Simulation summary

We ran GGA-PBE on tetragonal LiErO$_2$ (remark: doubtful: the run may have ended in a false, metastable or unconverged electronic or spin state) and found that its largest spin moment on one atom is 2.837 μB.
We ran GGA-PBEsol on the (001) surface of V4GaS8 (F-43m) (4.8 Å film) and found that its largest spin moment on one atom is 0.704 μB.
Experimentally, CoCl2 (rhombohedral, R-3m) has an ordered moment of 3.1 μB (for Co, neutron diffraction). When cobalt chloride (CoCl$_2$) (P$\bar{3}$m1) is calculated with HSEsol, the largest spin moment on one atom is 2.658 μB.
We ran GGA-PBE on a (0001) slab of FeCo$_2$ (slab thickness ca. 12 Å, Miller indices {111} in the underlying cubic lattice, Pd substitution at the outermost Co positions) and found that its largest spin moment on one atom is 2.722 μB.